First-principles data

We ran r2SCAN + spin-orbit coupling on electrons in Li2HfO3 (C2/c) and found that its Seebeck coefficient at 300 K and a carrier concentration of 1e+18 cm⁻³ is -478 μV/K, its Seebeck coefficient at 300 K and a carrier concentration of 1e+19 cm⁻³ is -283 μV/K, its Seebeck coefficient at 300 K and a carrier concentration of 1e+20 cm⁻³ is -118 μV/K and its Seebeck coefficient at 300 K and a carrier concentration of 1e+21 cm⁻³ is -56 μV/K.
We ran r²SCAN on RbGa3(SeO3)2F6 (P63mc) and found that its low-frequency dielectric constant is 8.3.